Computed values

PBEsol run on ordered Sr0.75Ca0.25O (Pm-3m, no. 221) finished: volume = 16.1 Å³ per atom
PBEsol run on SrPdO3 (Cmcm, no. 63) finished: mean electron mass = 1.23 electron masses